the reaction Ir(EtCp)(cod)* + O* → Ir(cyclo[C(CHCH3)CHCHCHCH])(cod)* + OH* on Ir(211) precovered with 7.7 O per nm², 1.82 nm² cell, cod: 1,5-cyclooctadiene
functional: rev-vdW-DF2
remark: this method missed its lab check on clean surfaces' barriers
activation energy relative to the separately adsorbed reactants: 0.80 eV

surface reaction RhCl(PF3)2(ads) + Al(ads) → Rh(PF3)2(ads) + AlCl(ads) on Rh(100)
functional: optB88-vdW//rev-vdW-DF2
remark: the same calculation in rev-vdW-DF2 missed its lab check; a bond is so stretched that an adsorbate may be little more than its pieces; the barrier may be far too high, as the path may not begin at the reactant's lowest pose
activation energy relative to the separately adsorbed reactants: 0.42 eV